Within DFT-PBEsol, SnGeSi2O8 in Immm is found to have a hole effective mass mh* harmonically averaged over directions of 1.315 m₀, a Voigt–Reuss–Hill shear modulus of 139.9 GPa, a Young's modulus (Voigt–Reuss–Hill average) of 353.1 GPa, a Poisson's ratio (Voigt–Reuss–Hill average) of 0.262 and a longitudinal sound speed in the polycrystalline material of 8.811 km/s.
ZnGa2STe3 in P1 was studied in DFT-PBEsol, where its hole effective mass mh* harmonically averaged over directions equals 0.249 m₀, its Voigt–Reuss–Hill shear modulus equals 22.32 GPa, its Young's modulus (Voigt–Reuss–Hill average) equals 55.67 GPa, its highest zone-center phonon frequency of the computed cell equals 309.2 cm-1, its Poisson's ratio (Voigt–Reuss–Hill average) equals 0.247 and its longitudinal sound speed in the polycrystalline material equals 3.516 km/s.
Within DFT-r2SCAN, ZnCd5Se2Te4 in P3m1 is found to have a hole effective mass mh* harmonically averaged over directions of 0.276 m₀.
Within r2SCAN+rVV10, La2SeO5 in Aem2 (remark: doubtful) is found to have a hole effective mass mh* harmonically averaged over directions of 5.703 m₀.
Within BLYP, lithium indate in I-42d is found to have a hole effective mass mh* harmonically averaged over directions of 0.903 m₀.
LuAgF4 in P4/mmm was studied in DFT-PBEsol (remark: doubtful: two programs disagree under PBEsol), where its hole effective mass mh* harmonically averaged over directions equals 6.748 m₀.
Within r2SCAN+D3(BJ), BiPTe2S in P2/m (remark: doubtful: the gap is so narrow that the bands may be inverted) is found to have a hole effective mass mh* harmonically averaged over directions of 0.272 m₀.
Within DFT-PBEsol, Ti2Pt2TlSb in I-42d is found to have a hole effective mass mh* harmonically averaged over directions of 0.681 m₀, a Voigt–Reuss–Hill shear modulus of 51.32 GPa, a Young's modulus (Voigt–Reuss–Hill average) of 137.8 GPa, a C11 of 201.5 GPa and a C12 of 117.4 GPa.
Within DFT-PBEsol, MgCd2HgTe4 in Pm is found to have a hole effective mass mh* harmonically averaged over directions of 0.143 m₀, a Voigt–Reuss–Hill shear modulus of 13.37 GPa, a Young's modulus (Voigt–Reuss–Hill average) of 36.09 GPa, a Poisson's ratio (Voigt–Reuss–Hill average) of 0.350 and a longitudinal sound speed in the polycrystalline material of 3.143 km/s.
Ba2MgS2Br2 in I4/mmm was studied in DFT (LDA), where its hole effective mass mh* harmonically averaged over directions equals 0.787 m₀.
Be2Zn2Te3S in Pm was studied in SG4, where its hole effective mass mh* harmonically averaged over directions equals 0.392 m₀, its highest zone-center phonon frequency of the computed cell equals 539.4 cm-1 and its enthalpy of mixing ΔH_mix from the Pmn21 end members BeZnTe2 and BeZnS2 equals 52.67 meV/atom.
ScAgSe2 in P-421m was studied in DFT-r2SCAN, where its hole effective mass mh* harmonically averaged over directions equals 0.487 m₀.
Within DFT-r2SCAN, GaBP2 in Pmc21 is found to have a hole effective mass mh* harmonically averaged over directions of 0.319 m₀.
Within DFT-PBEsol, Rb2H2Te in C2/c (remark: doubtful) is found to have a hole effective mass mh* harmonically averaged over directions of 2.734 m₀.
K2GaYO4 in P2/m was studied in DFT-PBEsol (remark: doubtful), where its hole effective mass mh* harmonically averaged over directions equals 1.006 m₀.
Within TM, HgMg3TeSe3 in Amm2 is found to have a hole effective mass mh* harmonically averaged over directions of 0.297 m₀ and an enthalpy of mixing ΔH_mix from the Amm2 end members HgMg3Te4 and HgMg3Se4 of -2.249 meV/atom.
InB3AsPSb2 in P1 was studied in HSE12, where its hole effective mass mh* harmonically averaged over directions equals 0.201 m₀ and its enthalpy of mixing ΔH_mix from the C2 end members InB3P2Sb2 and InB3As2Sb2 equals 1.028 meV/atom.
Cs2AgI in R3m was studied in DFT-r2SCAN, where its hole effective mass mh* harmonically averaged over directions equals 2.557 m₀.
Ag2BaGeCl6 in R3 was studied in WC, where its hole effective mass mh* harmonically averaged over directions equals 1.353 m₀.
Within DFT-r2SCAN, MgZnSiO4 in Cmc21 is found to have a hole effective mass mh* harmonically averaged over directions of 1.418 m₀ and a highest zone-center phonon frequency of the computed cell of 854.0 cm-1.
MgAu2Se4 in I41/a was studied in optPBE-vdW (remark: doubtful: the gap is so narrow that the bands may be inverted), where its hole effective mass mh* harmonically averaged over directions equals 0.853 m₀.
MgCd3Zn2Se6 in P1 was studied in vdW-DF2, where its hole effective mass mh* harmonically averaged over directions equals 0.159 m₀ and its enthalpy of mixing ΔH_mix from the Cc end members Mg2ZnSe3 and Cd2ZnSe3 equals 2.122 meV/atom.
ZnAl2SnN4 in I-4 was studied in DFT (LDA), where its hole effective mass mh* harmonically averaged over directions equals 0.541 m₀.
Within TASK, LaHCl2 in R3m (remark: doubtful) is found to have a hole effective mass mh* harmonically averaged over directions of 2.655 m₀.